Calculated properties

We ran PBE0-D3(BJ) on the gas-phase reaction W(NEtMe)5 → W(NEtMe)4 + NEtMe (remark: not checked against measurements) and found that its bond dissociation enthalpy at 298 K is 177.4 kJ/mol and its reaction entropy at 298 K and 1 bar is 230 J/(mol K).

When the gas-phase reaction SbF → Sb + F is calculated with ωB97M-V//PBE0-D3(BJ), the bond dissociation enthalpy at 298 K is 405.8 kJ/mol, the Gibbs energy of reaction at 298 K and 1 bar is 376 kJ/mol, the Gibbs energy of reaction at 500 K and 1 bar is 356 kJ/mol and the Gibbs energy of reaction at 700 K and 1 bar is 336 kJ/mol.

When the gas-phase reaction ReO3(OiPr) → ReO3 + OiPr is calculated with ωB97M(2)//PBE0-D3(BJ) (remark: not checked against measurements), the bond dissociation enthalpy at 298 K is 421.3 kJ/mol.

We ran CCSD(T)//PBE0-D3(BJ) on the gas-phase reaction WCl2(NH2)4 → WCl(NH2)4 + Cl and found that its bond dissociation enthalpy at 298 K is 240.4 kJ/mol.

When the gas-phase reaction Ti(OMe)3(OtBu) → Ti(OMe)3 + OtBu is calculated with PBE0-D3(BJ) (remark: not checked against measurements), the bond dissociation enthalpy at 298 K is 384.8 kJ/mol and the reaction entropy at 298 K and 1 bar is 213 J/(mol K).

We ran ωB97M-V//PBE0-D3(BJ) on the gas-phase reaction ZrCl3(O2CH) → ZrCl3 + O2CH (remark: not checked against measurements) and found that its bond dissociation enthalpy at 298 K is 510.8 kJ/mol, its Gibbs energy of reaction at 298 K and 1 bar is 460 kJ/mol, its Gibbs energy of reaction at 500 K and 1 bar is 424 kJ/mol and its Gibbs energy of reaction at 700 K and 1 bar is 389 kJ/mol.

We ran r2SCAN-D4//PBE0-D3(BJ) on the gas-phase reaction ReCp(CO)3 → ReCp(CO)2 + CO (remark: not checked against measurements) and found that its bond dissociation enthalpy at 298 K is 311.3 kJ/mol.

When the gas-phase reaction GaCl2(OtBu) → GaCl2 + OtBu is calculated with ωB97M-V//PBE0-D3(BJ) (remark: not checked against measurements), the bond dissociation enthalpy at 298 K is 360.9 kJ/mol, the Gibbs energy of reaction at 298 K and 1 bar is 305 kJ/mol, the Gibbs energy of reaction at 500 K and 1 bar is 265 kJ/mol and the Gibbs energy of reaction at 700 K and 1 bar is 226 kJ/mol.